[r²SCAN] Pt3Al [Pm-3m, No. 221], -3.6% biaxial strain in the (001) plane, other dimensions held (remark: without LO-TO splitting): ω_max(Γ) = 268 cm^-1
[r²SCAN] Be3ZnS2Se2 [R3m] (remark: without LO-TO splitting): ω_max(Γ) = 612 cm^-1
[r²SCAN] Ca2Rh3Pd [R-3m, No. 166] (remark: without LO-TO splitting): ω_max(Γ) = 260 cm^-1
[SevenNet-l3i5 (machine-learned potential)] Sn7Si5C2 [R3m, No. 160] (remark: doubtful: it relaxed to a cell whose proportions differ from the given one's by over 8%; without LO-TO splitting): ω_max(Γ) = 617 cm^-1
[r2SCAN+rVV10] CaGeBr4 [C2/m] (remark: without LO-TO splitting): ω_max(Γ) = 234 cm^-1
[GAM] stannite Ag2CdSnSe4, +4.5% biaxial strain in the (110) plane (remark: without LO-TO splitting): ω_max(Γ) = 194 cm^-1
[PET-OMat-S+D3(BJ) (machine-learned potential)] Y3H3I2ClBr3 [Cm], on the lattice of Ac3H3I2ClBr3 (remark: without LO-TO splitting): ω_max(Γ) = 1016 cm^-1
[HSE06] Ba2PtAu [Amm2, No. 38], at 6 GPa (remark: without LO-TO splitting): ω_max(Γ) = 124 cm^-1